Q: What does DFT (r2SCAN) give for monoclinic WTa₂Zr₂C₅ (100) (#12) (film thickness 9.2 Å)?
A: The surface energy γ is 3.31 J/m^2.

Task: estimate the SevenNet-l3i5 (machine-learned potential) result for the (101) surface of BaSr2Sc2O6 (I4/mmm) (8.0 Å film).
Answer: surface energy γ 0.60 J/m^2

Q: What does DFT (r2SCAN) give for tetragonal CuRuNb (110) (#107) (film thickness 4.6 Å)?
A: The surface energy γ is 2.11 J/m^2.

Task: estimate the DFT (r2SCAN) result for hexagonal SnTiScN (112̄0) (#186) (film thickness 7.9 Å).
Answer: surface energy γ 1.48 J/m^2

Task: estimate the DFT (r2SCAN) result for orthorhombic ordered In₀.₈Al₀.₂P₀.₂Sb₀.₈ (100) (#44) (film thickness 6.7 Å).
Answer: surface energy γ 0.50 J/m^2

Q: What does HSE12s give for the (10-10) surface of NaRhS2 (P-3m1) (9.3 Å film) (remark: doubtful: it includes the strain energy of another functional's geometry)?
A: The surface energy γ is 0.85 J/m^2.

Q: What does PET-OMat-S (machine-learned potential) give for the (001) surface of LaZnGa3 (P21/m) (5.7 Å film)?
A: The surface energy γ is 0.51 J/m^2.

Q: What does DFT (LDA) give for cubic InNbTi₂ (110) (#225) (film thickness 9.2 Å) (remark: doubtful: it includes the strain energy of another functional's geometry)?
A: The surface energy γ is 2.11 J/m^2.

Q: What does DFT (LDA) give for monoclinic PdAg₂F₄ (010) (#14) (film thickness 4.4 Å) (remark: doubtful: it includes the strain energy of another functional's geometry)?
A: The surface energy γ is 0.47 J/m^2.

Q: What does HISS+SOC give for hexagonal Al₅Ga (112̄0) (#187) (film thickness 4.3 Å) (remark: doubtful: it includes the strain energy of another functional's geometry)?
A: The surface energy γ is 0.96 J/m^2.

Task: estimate the DFT (LDA) result for hexagonal RuBe₂ (101̄0) (#194) (film thickness 11.2 Å) (remark: doubtful: it includes the strain energy of another functional's geometry).
Answer: surface energy γ 3.29 J/m^2

Q: What does DFT (r2SCAN) give for rhombohedral ordered Mg₀.₈Cd₀.₂Te (112̄0) (#160) (film thickness 6.8 Å)?
A: The surface energy γ is 0.38 J/m^2.

Q: What does DFT (r2SCAN) give for tetragonal Zn₂CuTa (110) (#99) (film thickness 5.9 Å)?
A: The surface energy γ is 1.90 J/m^2.

Q: What does PET-MAD-S 1.6 (machine-learned potential) give for tetragonal Ir₈Mo (100) (#139) (film thickness 4.1 Å)?
A: The surface energy γ is 3.00 J/m^2.

Q: What does hybrid DFT (HSE06) give for hexagonal MoHf₅N₆ (101̄0) (#189) (film thickness 13.8 Å) (remark: doubtful: it includes the strain energy of another functional's geometry)?
A: The surface energy γ is 2.65 J/m^2.

Q: What does HISS give for the (100) surface of ZrAgAl (Cmcm) (9.3 Å film) (remark: doubtful: it includes the strain energy of another functional's geometry)?
A: The surface energy γ is 1.67 J/m^2.